Computed values

β-phase Si3N4 (0001) surface with areal densities of 6.0 NH2/nm² and 6.0 NH/nm², band of the antisymmetric N-H stretch of weakly hydrogen-bonded NH2 bonded to Si (5 modes per cell) at the reacting site before the step N-MoF5* + NH3 → N-MoF4(NH2)* + HF (earlier: MoF6 binds at N-H and loses F as HF; one surface proton had also moved), 1.5 nm² per periodic cell by r²SCAN+rVV10 (remark: such values missed their lab check in r2SCAN+rVV10) → harmonic wavenumber (intensity-weighted mean) 3607 cm-1, harmonic wavenumber with D in place of H 2658 cm-1
a layer of atomic O on the Al-terminated NiAl(100) surface, 4.5 O atoms/nm² by BEEF-vdW on rescaled rev-vdW-DF2 geometries (remark: the same calculation in rev-vdW-DF2 missed its lab check on pure metals; the clean slab may be magnetic; the layer reconstructs the surface, and other reconstructions may be lower) → mean adsorption energy per O atom (O taken from gaseous H2O minus H2, negative if exothermic) -1.76 eV
Ti(C6H6)2/purge/SiH3N(CH3)2/purge sequence for thermal ALD of TiSi2 on Si-terminated C49-TiSi2(021) (cell with a < c < b), doses: 10 Pa for 2 s then 100 Pa for 10 s, with 5 s purges by a mean-field microkinetic model on rev-vdW-DF2 (worse than guessing on published processes) (remark: this model missed its lab check; growth from the precursor alone may be false; the model has no sink for the precursor's carbon, so any that stays limits growth; no growth of TiSi2, with solid C favoured; that may be false, as this functional puts deposition too far uphill) → net Si growth per cycle (400 °C) 0.00 atoms/nm², net Ti growth per cycle (400 °C) 0.00 atoms/nm²
non-crystalline In–Ga–Zn oxide with [In]:[Ga]:[Zn] = 5:1:3, O atom (bonded to 2 In and 1 Zn; 3.91 Å from the defect) at an O vacancy holding one H (charge -1; as H on metal; the missing O was bonded to 2 In and 2 Zn; nearest metals In at 1.7 Å, In at 2.0 Å, Zn at 2.3 Å, Zn at 2.9 Å and Ga at 3.6 Å) by HSE06 on r²SCAN geometries (remark: such values missed their lab check; a learned potential made the glass; it may ionize in a larger cell; metals trap two of the electrons, and in HSE06 such forms are almost never as stable as charge +1) → quadrupole coupling C_Q of ¹⁷O 5.45 MHz